- GdSi/AlGaSb₂(001) contact: r2SCAN specific interfacial energy 0.14 J m-2
- Pt₃Sn(111)/Pb-terminated PbTiO₃(100) interface: r²SCAN+rVV10 with HSE06 band edges φ_Bn 2.02 eV
- P42/nmc ZrO2(101) on Pm-3m NiAl(111): r²SCAN+rVV10 (remark: this method missed its lab check) electronic contribution to the film's out-of-plane dielectric constant 5.12
- largely disordered CdV electrode on amorphous HfO₂, with 2 O/nm² at the interface: r2SCAN (remark: a learned potential made the glass; this method failed its lab check) effective metal work function 3.981 eV